First-principles data

Q: What does PET-OMAD-S (machine-learned potential) give for Ga2Al4P3As3 (P3m1)?
A: The enthalpy of formation is -0.43 eV atom⁻¹.

Q: What does hybrid DFT (HSE06) give for Ca2SrSSe2 (Immm, No. 71) ((001)-plane biaxial strain: -2.4%) (remark: without LO-TO splitting)?
A: The top zone-centre optical mode is 251 cm-1.

Task: estimate the GAM result for Sn2CuBa (R-3m, No. 166).
Answer: mean atomic volume 30.4 Å3/atom

Task: estimate the DFT (LDA) result for GeSiCSn (P3m1, No. 156) (10 GPa).
Answer: density of states within about 0.2 eV of the Fermi energy 0.051 states/eV per atom

Q: What does r²SCAN+D3(BJ) give for ordered In0.5Ga0.5S0.5Se0.5 (Pm, No. 6)?
A: The harmonic mean of the directional hole effective masses is 0.341 mₑ.

Q: What does PET-MAD-S 1.6 (machine-learned potential) give for ordered MoSb0.5P0.5 (Pmn21, No. 31)?
A: The G_VRH is 93.16 GPa, the aggregate Young's modulus Y (VRH) is 234.7 GPa, the Poisson's ratio ν_H in the Hill approximation is 0.260, the polycrystalline longitudinal elastic wave velocity v_l is 5.836 km/s, the transverse elastic wave velocity in the polycrystal is 3.325 km/s and the Debye temperature from elastic constants is 428.1 K.

Q: What does DFT (PBEsol) give for NiGeF6 (R-3, No. 148)?
A: The mean atomic volume is 11.6 Å3/atom.

Task: estimate the PBEsol+SOC result for InCu4Lu (F-43m, No. 216).
Answer: density of states within about 0.2 eV of the Fermi energy 0.113 states/eV per atom

Q: What does r²SCAN+D3(BJ) give for Sb4Se3 (Pnma, No. 62)?
A: The density ρ is 5.223 g cm⁻³, the mean nearest-neighbour distance is 2.575 Å, the unit cell dimension a is 9.665 Å, the unit-cell parameter b is 8.678 Å, the c-axis lattice parameter is 10.98 Å and the mean distance d_avg of the 3 nearest atoms from the Sb site is 2.734 Å.

Q: What does DFT (r2SCAN) give for InAgAuPd (P42/mmc, No. 131)?
A: The unit cell dimension a is 4.163 Å, the c-axis lattice parameter is 8.032 Å, the density ρ is 12.55 g cm⁻³ and the mean nearest-neighbour distance is 2.892 Å.

Task: estimate the PET-MAD-S 1.6 (machine-learned potential) result for Pb4SnTe5 (C2/m).
Answer: mean atomic volume 34.6 Å3/atom

Q: What does hybrid DFT (HSE06) give for CuAuLa2 (P4/mmm, No. 123)?
A: The calculated bandgap energy is 0.00 eV.

Task: estimate the r²SCAN0 result for PtSnTiSe6 (P312, No. 149) (3 GPa).
Answer: calculated bandgap energy 1.27 eV

Task: estimate the r²SCAN+D3(BJ) result for MgAu2F8 (C2/m).
Answer: minimum optical phonon frequency ω_min at the Γ point (imaginary modes negative) 18.52 cm-1

Task: estimate the rVV10 result for ordered Ga0.625Al0.375Te0.125Se0.875 (P3m1, No. 156) ((0001)-plane biaxial strain: -2.25%) (remark: without LO-TO splitting).
Answer: top zone-centre optical mode 443 cm-1

Q: What does r²SCAN+D3(BJ) give for zirconium diselenide (ZrSe2) (R-3m, No. 166) (4 GPa)?
A: The mean atomic volume is 23.9 Å3/atom.

Task: estimate the DFT (LDA) result for AlInO3 (R-3, No. 148).
Answer: harmonic mean of the directional hole effective masses 2.151 mₑ

Q: What does RPA@r²SCAN give for ordered Sc0.5In0.25Al0.25N (P3m1, No. 156)?
A: The enthalpy of formation is -1.22 eV atom⁻¹.

Q: What does CHGNet 0.3.0 (machine-learned potential) give for In3Al3NP5 (P3m1) (+1.5% uniaxial strain along [1-100], other dimensions held) (remark: without LO-TO splitting)?
A: The top zone-centre optical mode is 349 cm-1.

Task: estimate the DFT (PBEsol) result for zinc metagermanate ilmenite ((0001)-plane biaxial strain: +2.4%).
Answer: minimum optical phonon frequency ω_min at the Γ point (imaginary modes negative) 118.9 cm-1, mean electronic dielectric constant ε_∞ 4.658, polarization-averaged long-wavelength refractive index 2.158 and optical anisotropy Δn (n_e − n_o) -0.078

Q: What does PET-OMat-S (machine-learned potential) give for AlPdRuMn (F-43m, No. 216) (remark: not the ground state)?
A: The bulk modulus B is 176 GPa.

Q: What does DFT (PBEsol) give for SnGe8Pb3 (Pmm2, No. 25) (1.5 GPa)?
A: The longest Ge–neighbour distance in the first coordination sphere is 2.682 Å and the volumetric strain is -2.797 %.

Q: What does DD-RSH-CAM give for In5AlP4As2 (P3m1)?
A: The calculated bandgap energy is 1.25 eV.

Q: What does DFT (r2SCAN) give for V2ScLuO8 (I-4, No. 82)?
A: The G_VRH is 61.37 GPa, the aggregate Young's modulus Y (VRH) is 164.3 GPa, the elastic stiffness coefficient c11 is 294.1 GPa, the elastic stiffness coefficient c12 is 139.2 GPa and the elastic stiffness coefficient c13 is 110.3 GPa.